* L12 Pt3Sn in Pm-3m, +2% biaxial strain in the (001) plane: PET-MAD-S 1.6 (machine-learned potential) strain-induced change in total energy 5.416 meV atom⁻¹, average in-plane normal stress (+ tensile, − compressive) 2.682 GPa